Computed values

crystal  case  method  remark  result
free-standing HfO₂ slab (parent phase: monoclinic P21/c, orientation: (011), cation layers: 8)  lateral cell dimensions optimized, as-cut areas used, no adsorbates  one-shot HSE06 on r2SCAN+rVV10 orbitals and geometries  this method missed its lab check; the k-mesh can miss a band edge  ionisation energy (from the bulk band edge, mean of both faces) 7.18 eV
a free-standing (-111) film of 5 cation layers cut from monoclinic (P21/c) ZrO2  with 2 × (O replaced by 2 F) on each face per 44 Å² cell  r2SCAN+rVV10  the same calculation in HSE06 missed its lab check; the k-mesh can miss a band edge  ionisation energy (from the bulk band edge, face with the higher vacuum level) 9.03 eV; ionisation energy (from the bulk band edge, face with the lower vacuum level) 8.24 eV